DFT results

Calculations on a surface O atom (bonded to 3 Al, and to Hf of the adsorbate; 1.8 Å below the adsorbate-free surface's top heavy atom) beside intact adsorbed Hf(OEt)4 on amorphous Al2O3 with 7.2 OH groups/nm² (0.45 nm⁻² coverage) with r²SCAN+rVV10 (remark: one small patch, and a learned potential made the glass; the surface is metastable, as it has a lower form; a bond of the surface opens) yield a shortest bond length O-Al of 1.83 Å, a longest bond length O-Al of 1.91 Å and a bond length O-Hf (to the adsorbate) of 2.49 Å.